r2SCAN+U gives Mn$_{4}$TiO$_{8}$ [C2/m] a calculated band gap of 1.5 eV.
r2SCAN predicts that sodium tetrahydrogallate [I$\bar{4}$2m] has an E$_{form}$ of -0.2 eV per atom.